DFT results

Formula & Space group & Case & measured & Functional & Remark & Vacuum work function [eV] \\
\hline
Ni$_2$Pd$_4$Si$_3$ (010) surface & Amm2 & 5.3 Å thick film & - & DFT (r2SCAN) & - & 4.71 \\
Zr & - & (11-20) film, about 8 Å thick & - & DFT-LDA & doubtful & 3.35 \\
MnCaSi (100) surface & P4/nmm & 3.9 Å thick film & - & DFT-LDA & - & 2.52 \\
CSi$_7$ (010) surface & Cm & 9.1 Å thick film & - & PW91 & - & 4.80 \\
B20 manganese monosilicide (001) surface & P2$_1$3 & 8.9 Å thick film & - & DFT (PBE) & - & 4.27 \\
phosphorus & - & Sn at a substitutional site (Sn$_\text{P}$) in a sheet, site fraction 1/32 & - & DFT (PBEsol) & doubtful & 5.71 \\
Ti2TaMo3 & Cmmm & (010) surface, 4.6 Å film & - & WC & - & 4.32 \\
FeB-type zirconium monogermanide (100) surface & - & 14.2 Å thick film & - & DFT-LDA & - & 3.08 \\
L12 PtAu3 & Pm-3m & (111) surface, 7.0 Å film & - & DFT (PBE) & - & 5.37 \\
SnPtCdLi (110) surface & F$\bar{4}$3m & 9.2 Å thick film & - & r2SCAN+rVV10 & doubtful & 4.08 \\
SnS2 & Pa-3 & (110) surface, 9.0 Å film & SnS2 (phase not stated): work function 4.81 eV (single crystal, 300 K, slight surface contamination, photoemission) & DFT (PBE) & - & 5.39 \\
PdTiSi$_2$ (100) surface & Pmn2$_1$ & 9.8 Å thick film & - & DFT (PBEsol) & - & 4.37 \\
hcp copper (0001) surface & - & 8.2 Å thick film & Cu (Fm-3m): work function 4.59 eV & revPBE & - & 4.61 \\
SnPbTe$_2$ (11$\bar{2}$0) surface & R$\bar{3}$m & 6.8 Å thick film & - & hybrid DFT (HSE06) & doubtful: the step to a band edge, which was taken from another method's bands, may not hold here & 4.47 \\
MnSb$_4$ (110) surface & C2/m & 11.8 Å thick film & - & RPBE & - & 4.40 \\
AlAgPtCo (110) surface & F$\bar{4}$3m & 6.4 Å thick film & - & DFT (r2SCAN) & doubtful & 4.69 \\